Calculated properties

According to DD-PBE0 on HSE06 geometries, the complex formed by substitutional In and an interstitial Fe atom in Si (charge 0, spin 3/2, about C2v symmetry, nucleus: Si with 4 Si at 2.35 to 2.36 Å, 5.95 Å from the atom with the most spin, mean of 2 alike) has a Voronoi spin population of the atom of 0.016 electrons.